Computed values

formula  space group  case  theory  remark  result
ZrTaNbVC4  R3m, #160  +2% biaxial strain parallel to (0001)  r2SCAN+D3(BJ)-ATM+SOC  -  density of states at the Fermi energy 0.437 states/eV per atom
LiAuSb  P4/nmm  -  WC  -  density of states at the Fermi energy 0.459 states/eV per atom
delta′-Ti2N  -  +1.5% biaxial strain parallel to (001)  optB88-vdW  -  density of states at the Fermi energy 0.467 states/eV per atom
MgMnGe2N4  Cm, #8  -  DFT-LDA  not the ground state  density of states at the Fermi energy 0.144 states/eV per atom; degree of spin polarisation around E_F 47.26 %; largest atomic spin magnetic moment 4.359 μB
GaS  F-43m, #216  -  DFT-LDA  -  density of states at the Fermi energy 0.959 states/eV per atom; average v_F 3.567 10⁵ m/s; total energy with respect to the R-3m structure 465.1 meV/atom
PtPdZn2  Pmmm, #47  +2% (001) biaxial strain, out-of-plane dimension fixed  WC  -  density of states at the Fermi energy 0.201 states/eV per atom; average v_F 11.04 10⁵ m/s; energy difference ΔE with respect to the unstrained lattice 13.86 meV/atom; average in-plane stress (tensile positive) 7.191 GPa
WReTe4  P-6m2  at 3 GPa  DFT (PBE)  doubtful: the k-mesh, or the interpolation on it, may be too coarse  density of states at the Fermi energy 0.697 states/eV per atom
Ba2NbZrO6  P4/mmm  -4.5% biaxial strain in the (100) plane  SCAN  -  density of states at the Fermi energy 0.183 states/eV per atom
CSi3  R3m, #160  -  DFT (PBE)  -  density of states at the Fermi energy 0.171 states/eV per atom; average v_F 6.773 10⁵ m/s
Ag2O  Fm-3m  on the lattice of Na2O  DFT (r2SCAN)  -  density of states at the Fermi energy 0.497 states/eV per atom; average v_F 0.970 10⁵ m/s
Ga2Se3  R-3c, #167  -  PBEsol+D3(BJ)  -  density of states at the Fermi energy 0.017 states/eV per atom
NiSi  Pmmn, #59  -  DFT (PBEsol)  -  density of states at the Fermi energy 0.274 states/eV per atom; average v_F 5.923 10⁵ m/s